DFT results

1. elemental silicon-I, complex formed by a substitutional Au atom and the C interstitial (Au_Si–C_i), charge 0, spin 3/2, about Cs symmetry, nucleus: Si with 4 Si at 2.32 to 2.36 Å, 3.31 Å from the atom with the most spin, mean of 2 alike: PBEsol on HSE06 geometries (remark: a state with opposed spins is lower; the ground state is unsure; not a gapped ground state in this method) net spin within the atom's Voronoi cell 0.052 electrons